First-principles data

Q: What does SG4 give for a (001)-oriented surface of CuSn₂ (space group Pnma) (17.6 Å film) (remark: doubtful: it includes the strain energy of another functional's geometry)?
A: The surface energy γ is 0.58 J m-2.